Calculated properties

- MoCl₂ on C-precovered Mo(110) (5.3 C/nm²), slab area 1.12 × 10⁻¹⁴ cm² per cell: rev-vdW-DF2 (remark: the surface itself rearranges; the layer has a lower arrangement that the search missed) shortest bond from adsorbate Mo to surface Mo 2.48 Å, shortest bond from adsorbate Cl to surface Mo 2.39 Å, longest Mo-Cl bond length within the adsorbate 2.47 Å
- MoO₂(NH₂) adsorbate on the mixed molybdenum/nitrogen termination of beta-Mo₂N(001): rev-vdW-DF2 shortest bond from adsorbate Mo to surface Mo 2.71 Å, shortest bond from adsorbate N to surface Mo 2.19 Å, shortest bond from adsorbate O to surface Mo 2.01 Å, Mo-N bond length within the adsorbate 2.13 Å, longest N-H bond length within the adsorbate 1.03 Å, longest Mo-O bond length within the adsorbate 1.84 Å